With DFT-HSE06, we obtain for Mg2Y3 (space group P4/mmm, No. 123) (at 6 GPa) a density of states within about 0.2 eV of the Fermi energy of 0.804 states/eV per atom.